Calculated properties

Q: What does r2SCANh, of the electrons alone, at long wavelengths give for KInBr4 (Pnna)?
A: The optical birefringence is 0.025 and the optical index n is 1.684.

Task: estimate the r2SCAN+U result for triclinic F7LiO5V4 (#1).
Answer: bulk modulus K 61 GPa

Q: What does DFT-r2SCAN give for a (111)-oriented monoclinic Na2O5Ti2 surface (#12)?
A: The surface energy γ is 0.6 J/m².

Q: What does r2SCAN+rVV10 give for tetragonal ordered Mg0.25Cd0.75S (#121) (temperature: 300)?
A: The lattice thermal conductivity κ_L in the c direction at 300 K from the phonon BTE with the r2SCAN functional is 6.74 W/(m·K).

Q: What does HSE06, on the structure from r2SCAN+U give for monoclinic CuMnO2 (#12)?
A: The ε_inf is 5.73.

Q: What does r2SCAN+rVV10 give for tetragonal CaCeF8Li2 (#82)?
A: The ΔH_f is -3.8 eV/atom.

Task: estimate the DFT-r2SCAN result for monoclinic ordered Na0.75Li0.25GaSi2O6 (#3).
Answer: ΔH_f -2.7 eV/atom

Q: What does r2SCAN+rVV10 give for BiSbTeSe2 (R3m)?
A: The computed offset of the lowest direct gap above the band gap E_g in a free-standing single layer is 0.28 eV, the depth of the highest occupied state below the vacuum level in an isolated layer is 5.61 eV, the vacuum level difference across the freestanding monolayer is 0.64 eV, the computed band gap increase from bulk to freestanding monolayer is 0.47 eV and the areal magnetization of an isolated monolayer is 0 μB per nm².